- cubic lanthanum oxide, Pt in an interstitial position (Pt_{i}): DD-RSH-CAM nearest-neighbor Pt-O distance (charge state +5) 1.96 Å, nearest-neighbor Pt-O distance (charge state +4) 2.04 Å, nearest-neighbor Pt-O distance (charge state +2) 2.06 Å, nearest-neighbor Pt-O distance (charge state 0) 1.99 Å